When an aluminum-on-silicon substitution (Al_{Si}) (site 1 of 2) in SnSi2Ge3 [Pmn21, no. 31] (on 1 of 8 sublattice sites) is calculated with DFT (PBEsol), the energy of substitution is 0.21 eV.